Calculations on Ag substituting for Cu in stannite Cu2ZnSiTe4 (I-42m) (1 in 8) with r2SCAN yield a lattice constant a of 6.005 Å, a lattice constant c of 11.98 Å, a mean distance from the doped site to its 4 nearest neighbours of 2.719 Å and a change in volume per atom of 1.524 %.

Calculations on Mo2CoRh3Cu2 (C222) with r2SCAN yield a density of 10.84 g/cm³, a mean distance to the nearest neighbour of 2.618 Å, a lattice constant a of 5.401 Å, a lattice constant b of 7.209 Å, a lattice constant c of 5.405 Å and a mean distance from Rh to its 12 nearest neighbours of 2.655 Å.

With LDA, we obtain for the ZnCo₂Si (110) surface (#123) (15.2 Å slab) (remark: doubtful: it includes the strain energy of another functional's geometry) a surface energy of 2.31 J/m².

With LDA, we obtain for the CaH₂PbO₂Br₂ (010) surface (#8) (7.8 Å slab) an ionization potential of 6.20 eV.

Calculations on the PdCo₃ (100) surface (#139) (7.2 Å slab) with HISS (remark: doubtful: the run may have ended in a false, metastable or unconverged electronic or spin state) yield a work function of 4.36 eV.

Calculations on lead incorporated on the aluminum sublattice (next to 3 Co) in Al₃CuCo (#160) (1 in every 21 substituted) with PBEsol yield a mean distance from the doped site to its 3 nearest neighbours of 2.510 Å and a change in volume per atom of 5.072 %.

With PBEsol, we obtain for the (001) surface plane of WGe₂ (tungsten digermanide) (#62) (8.5 Å slab) a surface energy of 2.61 J/m².

Calculations on rubidium incorporated on the barium sublattice in RuLaBa₂O₆ (#148) (1 in every 6 substituted) with r2SCAN (remark: not the ground state) yield a net spin moment of the cell of 8 μB and a largest spin moment on one atom of 1.724 μB.

Calculations on selenium incorporated on the sulfur sublattice (site 2 of 6) in KP₂BiS₆ (#4) (1 in every 24 substituted) with MS-PBEl (remark: doubtful: it includes the strain energy of another functional's geometry) yield a substitution energy of 0.26 eV.

With PBEsol, we obtain for the Sc₅SeS₅ (100) surface (#12) (16.4 Å slab) a work function of 3.56 eV.

Calculations on the AgSr₈ (001) surface (#139) (8.8 Å slab) with PET-OMat-S (machine-learned potential) yield a surface energy of 0.26 J/m².

Calculations on the (110) surface of Sc2IrCo (Fm-3m) (4.4 Å film) with PBEsol yield a net magnetic moment of 0.00 μB per atom.

With PBEsol, we obtain for gallium incorporated on the tellurium sublattice in SrTeO₃ (strontium tellurite) (#14) (1 in every 8 substituted) a net spin moment of the cell of 1 μB and a largest spin moment on one atom of 0.187 μB.

Calculations on neutral antisite copper on the yttrium sublattice in Cu₄YP₂ (#136) (28-atom simulation cell) with r2SCAN+SOC yield a density of states within about 0.4 eV of the Fermi level of 0.228 states/eV per atom.

With SevenNet-l3i5+D3(BJ) (machine-learned potential), we obtain for SnHgSe2 (R3m) an elastic constant C44 of 2.27 GPa and a Poisson's ratio (Hill average) of 0.412.

Calculations on a sheet of Sn₄HfS₉Se (#8) (1 layer thick) with r2SCAN+D3(BJ) yield a hole mass (harmonic mean over directions) of 0.314 m_e.